Within r2SCAN+rVV10, the etch step (*Ge)GeH3 + HF(g) + H2O(g) → *GeH + GeH3F(g) + H2O(g) (HF breaking the last Ge-Ge back bond, with H2O as the proton's relay) on H-covered Ge(111) with one adatom bound to each topmost Ge (1.25 nm² surface cell) (remark: its k-points omit Γ, so the gap may be too wide) is found to have a highest occupied level of the slab relative to the vacuum level before reaction of -4.68 eV, a lowest unoccupied orbital energy of the initial slab on the absolute vacuum scale of -3.19 eV, a vacuum-referenced energy of the slab's highest occupied state after reaction and desorption of any volatile product of -4.69 eV and an E_LUMO of the reacted slab (E_vac = 0, any gas product removed) of -3.20 eV.

Within r2SCAN+rVV10, the reaction O-SiH2I* + H2O2 → O-SiHI(OH)* + H2O (oxidant's insertion; following O-H* + SiH2I2 → O-SiH2I* + HI; the grafted Si is bonded to one O of the surface) on low-cristobalite SiO2(101) carrying 4.9 single (Q³) SiOH groups per 100 Å² (1.63 nm² supercell) is found to have a highest occupied level of the slab relative to the vacuum level before the reaction of -7.12 eV and a position of the initial slab's lowest empty electronic state relative to E_vac of -1.46 eV.

Within r2SCAN+rVV10, the etch step (*Si)SiF3 + Cl2(g) → *SiCl + SiClF3(g) (Cl2 breaking the last Si-Si back bond; once the site has reacted with 2 F2) on F-covered Si(111) with one adatom bound to each topmost Si (1.15 nm² surface cell) (remark: an adsorbed atom starts beneath the surface; its k-points omit Γ, so the gap may be too wide) is found to have a highest occupied level of the slab relative to the vacuum level before reaction of -7.05 eV and a lowest unoccupied orbital energy of the initial slab on the absolute vacuum scale of -5.55 eV.